Simulation summary

According to DFT-r2SCAN, C on O's site next to La on Hf's site in monoclinic HfO2 (space group P21/c) (on the O site with 3 Hf neighbours at a mean 2.08 Å, net spin 2 μB at charge +1 and 1 μB at charge 0, in a metastable form at charge 0) (remark: it has rearranged away from the named sites; one charge is never the lowest (negative U); the host also self-traps holes; such barriers missed their lab check, and real ones can be far lower) has a nonradiative hole capture barrier in the Marcus approximation, charge state 0 before capture of 0.34 eV.

At the r2SCAN+rVV10//rev-vdW-DF2 level, the reaction Mo(Cp)* → Mo* + (Cp)* on Mo/Si-terminated tetragonal MoSi2(110) (remark: the same calculation in rev-vdW-DF2 missed its lab check; DFT didn't follow the whole path) shows an activation energy from the adsorbed reactant of 2.34 eV.

At the DFT-r2SCAN level, an In atom (with a share of the trapped electrons; neighbours O at 2.12, 2.14, 2.21, 2.21 and 2.38 Å; nearest metal In at 2.81 Å; 4.39 Å from the defect) at interstitial H (charge -1; as a hydroxyl; nearest metals In at 2.4 Å, In at 2.5 Å, In at 2.6 Å, Zn at 2.6 Å and In at 2.9 Å) in amorphous In-Zn oxide (In:Zn = 2:1) (remark: a learned potential made the glass; the structure isn't a minimum in HSE06; it may ionize in a larger cell; metals trap two of the electrons, and in HSE06 such forms are almost never as stable as charge +1; includes a lasting rearrangement of the glass) shows an additional s electron count in the atom's sphere compared with its defect-free value of 0.05.

At the DFT-r2SCAN level, Ge on Si's site near the interface of SiO2 on Si0.5Ge0.5(001) strained to Si (a-SiO₂ side, 3.0 Å from interface 1, site with 4 O nearest neighbors) (remark: one site in one model; shallow levels aren't counted) shows a stable charge state across the Si₀.₅Ge₀.₅ band gap of 0.00 e.

According to PW6B95-D3(BJ)//ωB97X-D3(BJ), the gas-phase abstraction Rh(EtCp)(CO)2 + O → Rh(cyclo[C(CHCH3)CHCHCHCH])(CO)2 + OH (remark: the same calculation in ωB97M-V missed its lab check on transition metals' reaction enthalpies) has a ΔH of reaction at 298 K of -69.3 kJ mol⁻¹.

According to DD-r2SCAN, the (Be_{Ga} + Va_{Ga}) complex in GaN (μ_tot(q = -1) = 3 μB, μ_tot(q = -2) = 2 μB, q = -2 in a metastable atomic configuration) (remark: the spin is unsure; the carrier changes its orbital on the way; such barriers missed their lab check, and real ones can be far lower) has a Marcus activation energy for electron capture by the defect in charge state -1 of 0.52 eV and a nonradiative hole capture barrier in the Marcus approximation, charge state -2 before capture of 0.94 eV.

At the r2SCAN on HSE06 geometries level, the (Nb_{Zr} + Hᵢ) complex in m-O₂Zr (charge +1, spin 1/2, about C1 symmetry, nucleus: O with 1 Nb at 2.15 Å and 3 Zr at 2.17 to 2.28 Å, 2.15 Å from the atom with the most spin) (remark: in a test radical the isotropic part was over 25% off the all-electron value) shows a ¹⁷O A_iso of -3.32 MHz and an axial component of the ¹⁷O hyperfine tensor, (A∥ − A_iso)/2 of -3.05 MHz.

According to PBEsol ΔSCF on r2SCAN geometries, the (Ca_{Ga} + Hᵢ) complex in beta-Ga₂O₃ (space group C2/m, monoclinic) (charge 0, on the Ga site with 6 O at 1.94 to 2.07 Å, atom: Ca with 6 O at 2.15 to 2.32 Å, part of the defect) (remark: such values missed their lab check, which had only other elements) has a ΔEB(Ca 2p) relative to Ca_Ga (q = -1) of 0.76 eV.

At the DFT-PBEsol level, (Y, H)-codoped Pbcn Hf₀.₅Zr₀.₅O₂ with 3.12% of the cations replaced by Y and 1.56% of the anions by H (stress-free, Zr₁₆Hf₁₅YO₆₃H SQS supercell, one configuration) (remark: not checked against measurements) shows an energy relative to the polar o-phase (Pca2_1) of 93.8 meV per formula unit.

According to DFT-r2SCAN, interstitial C in InAlP2 (space group P-4m2) has a distance between C and its nearest neighbor P in the +2 charge state of 1.75 Å, a distance between C and its nearest neighbor P in the +1 charge state of 1.78 Å and a distance between C and its nearest neighbor P in the -1 charge state of 1.78 Å.

At the DFT-r2SCAN level, a Zn atom (bonded to 5 O; 3.15 Å from the defect) at interstitial H (charge +1; as a hydroxyl; nearest metals Zn at 2.5 Å, Ga at 2.5 Å, Zn at 2.6 Å, Zn at 2.9 Å and Zn at 3.1 Å) in amorphous GaZnO_x (Ga/Zn = 1/2) (remark: such values missed their lab check; a learned potential made the glass) shows a ⁶⁷Zn NMR quadrupolar coupling parameter C_Q of 16.6 MHz and an asymmetry parameter η of the electric field gradient tensor of 0.28.

At the rev-vdW-DF2 level, the conversion of Ru(acac)2(CO)₂* to co-adsorbed Ru(CH₃C(O)CHC(CH₂)O)(acac)(CO)₂* and H* on Ru(0001) covered beforehand with 5.7 NH per nm² (1.59 nm² cell, acac: acetylacetonate) (remark: this method missed its lab check on clean surfaces' barriers) shows an activation energy from the adsorbed reactant of 0.16 eV and a change in apparent activation energy relative to the clean surface, both measured from the gas phase of 0.70 eV.

According to LAK on r2SCAN geometries, a Zn atom (bonded to 4 O; 3.41 Å from the defect) at an O vacancy with one H 2.9 Å away (charge -1; as H on metal; the missing O was bonded to 1 Ga and 2 Zn; the metals nearest to the vacant site are Ga at 1.5 Å, Zn at 1.7 Å, Zn at 1.8 Å, Zn at 2.7 Å and Ga at 3.3 Å) in amorphous In-Ga-Zn-O (In:Ga:Zn = 1:3:6) (remark: such values missed their lab check; a learned potential made the glass; metals trap two of the electrons, and in HSE06 such forms are almost never as stable as charge +1) has a ⁶⁷Zn NMR quadrupolar coupling parameter C_Q of -23.1 MHz.

At the r2SCAN-D4//ωB97X-D3(BJ) level, the gas-phase protolysis InCp + CH3C(O)OH → In(CH3C(O)O) + CpH shows a ΔH of reaction at 298 K of 1.8 kJ mol⁻¹.

According to DFT-r2SCAN, the 12 O atoms (those within 4 Å of the defect) at interstitial H (charge -1; as H on metal; nearest metals In at 1.8 Å, In at 2.8 Å, Zn at 2.9 Å, Ga at 3.2 Å and In at 3.2 Å) in amorphous In-Ga-Zn-O (In:Ga:Zn = 10:1:1) (remark: not checked against measurements; a learned potential made the glass; usually not the lowest form at this charge; includes a lasting rearrangement of the glass; without the cell's charged background, about 0.2 eV higher per unit of positive charge) has an average defect-induced change in the initial-state O 1s binding energy of the same atoms of 0.06 eV.

At the PBEsol on HSE06 geometries level, the (Si_{Al} + Zr_{Al}) complex in α-Al₂O₃ (charge +1, spin 1/2, about C1 symmetry, nucleus: Al with 6 O at 1.83 to 2.03 Å, 3.53 Å from the atom with the most spin) (remark: this charge is never the stable one) shows a quadrupole coupling constant CQ(²⁷Al) of -6.95 MHz and a Voronoi spin population of the atom of 0.006 electrons.

At the ωB97X-D3(BJ) level, gaseous La(NH2)(OiPr)2⁻ (doublet, anion of: amidodiisopropoxolanthanum) shows a charge on the La atom from Hirshfeld population analysis (HPA) of 0.24 e, a q_Hirshfeld(NH2 ligand) of -0.38 e, a Hirshfeld charge on each isopropoxo ligand of -0.42 e, an integrated spin density on the La atom (Hirshfeld partitioning) of 0.95, a Hirshfeld spin population of the amido group of 0.01 and a Hirshfeld spin population on each isopropoxo ligand of 0.02.

At the DFT-HSE06 level, the (P_{Si} + Ti_{Si}) complex in β-N₄Si₃ (lowest-energy configuration for each charge state) (remark: the supercell may bias an open shell's anisotropy; not checked against measurements) shows a change in charged-state formation energy at EF = VBM, q = -2, hydrostatic ΔV/V = -1.5% of 266 meV, a change in charged-state formation energy at EF = VBM, q = -2, hydrostatic ΔV/V = +1.5% of -281 meV, a formation enthalpy change of the defect in charge state -2 with -2% equibiaxial strain in the (001) plane, Fermi energy at the valence-band edge of 592 meV, a formation enthalpy change of the defect in charge state -2 with +2% equibiaxial strain in the (001) plane, Fermi energy at the valence-band edge of -791 meV, a strain-induced shift in formation energy for the lowest-energy defect orientation, uniaxial stress along [100], -1% strain, q = -2, EF = E_VBM of 46 meV and a strain-induced shift in formation energy for the lowest-energy defect orientation, uniaxial stress along [100], +1% strain, q = -2, EF = E_VBM of -206 meV.

At the DFT-r2SCAN level, an O vacancy near the interface of monoclinic-phase HfO₂(001) on an amorphous SiO₂ layer (2.2 Å into the amorphous SiO2 from interface 1, total charge 0, reaction: among the atoms of Si-Si + HCl, a step that breaks Si-Si and Cl-H and forms Hf-Cl, Hf-O, Si-Cl, Si-O and Si-H) (remark: one path at one site in one model; a more direct path may be much lower; HSE06 and r2SCAN have different tops; r2SCAN's zero-point terms may not suit the hybrids; not checked against measurements) shows a transition-state energy, ETS, with the bare neutral site and HCl in the gas phase as the energy zero of 1.13 eV.

At the DFT-r2SCAN level, the (Mg_{Si} + Va_{O}) complex in α-quartz O₂Si (space group P3₂21, trigonal) (μ_tot(q = -1) = 1 μB, μ_tot(q = -2) = 0 μB, q = -2 in a metastable atomic configuration) (remark: this method missed its lab check) shows a charge-state transition level (1-/2-) referenced to the VBM of 4.49 eV and a charge-state transition level (1-/2-) under the CBM of 2.12 eV.

At the DFT-r2SCAN level, K on Ta's site in amorphous Ta39Al14N47 (mean over sites) (remark: not checked against measurements; a learned potential made the glass) shows an E_sub with μ_K and μ_Ta set to the bulk elements of 3.11 eV.

According to r2SCAN with half a core hole, an O atom (neighbours Ga at 1.90 Å (which has 4 O), Zn at 1.97 Å (4 O), In at 2.24 Å (5 O), In at 2.28 Å (6 O)) in InGaZnO₄ (amorphous, quench rate = 270 K/ps) (quenched, defect-free, sample ID 8, 1 eV broadening applied, energy calibrant: measured ZnO peak) (remark: such values missed their lab check; a learned potential made the glass) has an O K-edge absorption onset at a cross section of 0.25 Mb of 532.43 eV, a centre of gravity of the oxygen K-edge X-ray absorption spectrum over 528–548 eV of 538.47 eV, an O K-edge NEXAFS peak position (1st of 3) of 534.9 eV, an energy of the 2nd of 3 maxima in the oxygen K-edge X-ray absorption spectrum of 537.0 eV and an O K-edge XAS peak energy E_peak (3rd of 3) of 540.8 eV.

According to rev-vdW-DF2, MoO₂Br₂ adsorbed on the Si-terminated Mo₅Si₃(110) surface (remark: this method missed its lab check on binding energies) has a ΔG_ads (harmonic approximation, 200 °C, 10 Pa) of -1.43 eV, a ΔG_ads (harmonic approximation, 300 °C, 10 Pa) of -1.12 eV and a ΔG_ads (harmonic approximation, 400 °C, 10 Pa) of -0.82 eV.

At the DFT-HSE06 level, B on Si's site with added H near the interface of pseudomorphic Si0.75Ge0.25 on Si(001) (d_int = 0.7 Å (in Si₀.₇₅Ge₀.₂₅, from interface #1)) (remark: one site in one model; one charge is only metastable; the passivant doesn't stay bonded at the defect; this method missed its lab check) shows a 0/-1 CTL relative to the Si₀.₇₅Ge₀.₂₅ VBM of 1.72 eV and a 0/-2 CTL relative to the Si₀.₇₅Ge₀.₂₅ VBM of 1.09 eV.

According to DFT-PBEsol, the solute Pt on the (111) surface of Cu (space group Fm-3m) (unreconstructed, with the B step (close-packed, with a triangular microfacet), on the vicinal (332) surface with terraces 11.7 Å wide, one Pt per 7.6 Å of step, with Pt in place of a top-layer Cu atom at the step's foot) (remark: converged only to about 0.04 eV) has a change in work function (Φ − Φ_clean) of 0.06 eV.

According to r2SCAN on r2SCAN+rVV10 geometries, a Si atom (bonded to H and 3 Cl, and to Ta of the surface) of intact adsorbed SiHCl3 on bare cubic TaN(100), distorted (coverage 0.65 per nm²) (remark: the thin slab distorts; the surface is metastable, as it has a lower form; partly dissociated, with a bond stretched by over 18%; at best metastable, as a reacted form is lower) has a ground-state Bader charge of Si of 1.50 e, a Bader charge on Si in the core-hole state, including the charge of the hole of 0.74 e and a number of electrons gained by the adsorbate on core-hole formation from Bader analysis, which overestimates the charge transfer of 1.02.

According to RPBE, Fe_1 on clean RuAl(110) (remark: the same calculation in r2SCAN+rVV10 missed its lab check on barriers) has a hopping barrier along the easiest diffusion direction of 0.750 eV.

According to HISS, a Ga dangling bond (backed by three N) with added SH near the interface of SiO2 on the polar faces of GaN (0.7 Å into the GaN from interface 1, the Ga face, (0001), of GaN against SiO2) (remark: one site in one model; a metastable level in HSE06; a lower structure may be missing; the passivant also bonds to other atoms; a nearby site is lower; a lower state of another sort isn't counted; its depth differs with its charge; the same calculation in HSE06 missed its lab check) has a +2/+1 CTL relative to the GaN VBM of 1.94 eV and a +1/0 CTL relative to the GaN VBM of 1.03 eV.

According to DD-r2SCAN, Ni on Y's site in cubic Y2O3 (space group Ia-3) (on the Y site with 6 O neighbours at a mean 2.28 Å, net spin 1 μB at charge +2 and 0 μB at charge +1, in a metastable form at charge +2) (remark: the same atoms are lower as another defect; the host also self-traps holes; such values missed their lab check) has a vertical emission energy for radiative hole capture at charge state +1 of 0.22 eV and a vertical absorption energy for exciting a valence band electron to the defect at charge +2 of 2.08 eV.

According to DFT-r2SCAN, a Ga atom (bonded to 4 O; 2.91 Å from the defect) at interstitial H (charge -1; as H on metal; nearest metals Zn at 1.6 Å, Ga at 1.8 Å, Ga at 2.9 Å, Zn at 3.1 Å and Zn at 3.2 Å) in amorphous GaZnO_x (Ga/Zn = 2/1) (remark: such values missed their lab check; a learned potential made the glass; usually not the lowest form at this charge) has a ⁷¹Ga quadrupolar coupling constant C_Q of -20.8 MHz and an asymmetry parameter η of the electric field gradient tensor of 0.88.

At the DFT-r2SCAN level, a suspended 0.87 nm diameter [010]-oriented nanowire of PdSi (space group Pnma, orthorhombic) (wire stoichiometry Pd₇Si₇, 14 atoms in the 1D unit cell, temperature 300 K, axial current flow) (remark: not checked against measurements) shows a ballistic Landauer conductance of 3.78 G₀, a ballistic conductance per unit area of 0.488 ×10¹⁵ S/m², a ballistic G/A as a fraction of the bulk value of 0.993 and a σ/σ_bulk in the constant relaxation time approximation with τ = τ_bulk of 0.538.

According to PBE0-D3(BJ)//ωB97X-D3(BJ), the gas-phase ligand exchange PtHF5 + BH3 → PtH2F4 + BH2F (remark: not checked against measurements; a species has a lower, rearranged form; strong spin-orbit coupling is left out) has a ΔH of reaction at 298 K of -586.2 kJ mol⁻¹.